Computed values

1. MoSi2-type Zr2Pd [I4/mmm]: DFT-r2SCAN percent change of axes for 1 percent of volume (a) 0.27, percent change of axes for 1 percent of volume (c) 0.47
2. ordered Cd0.5Zn0.5GeP2 [I-4, No. 82]: DFT-r2SCAN percent change of axes for 1 percent of volume (a) 0.34, percent change of axes for 1 percent of volume (c) 0.33
3. SnNi2Sc2 [P4/mbm, No. 127]: DFT-r2SCAN percent change of axes for 1 percent of volume (a) 0.27, percent change of axes for 1 percent of volume (c) 0.45
4. MgHgTe2 [R3m]: r2SCAN+rVV10 percent change of axes for 1 percent of volume (a) 0.32, percent change of axes for 1 percent of volume (c) 0.37
5. 2H delafossite CoAgO2: r2SCAN+U percent change of axes for 1 percent of volume (a) 0.39, percent change of axes for 1 percent of volume (c) 0.23
6. Fe3N [C2221, No. 20]: DFT-r2SCAN percent change of axes for 1 percent of volume (a) 0.40, percent change of axes for 1 percent of volume (b) 0.29, percent change of axes for 1 percent of volume (c) 0.30
7. vimsite (CaB2O6H4): DFT-r2SCAN percent change of axes for 1 percent of volume (a) 0.37, percent change of axes for 1 percent of volume (b) 0.48, percent change of axes for 1 percent of volume (c) 0.14
8. Cs2H6TeO6Cl2 [P21/c, No. 14]: DFT-r2SCAN percent change of axes for 1 percent of volume (a) 0.35, percent change of axes for 1 percent of volume (b) 0.29, percent change of axes for 1 percent of volume (c) 0.38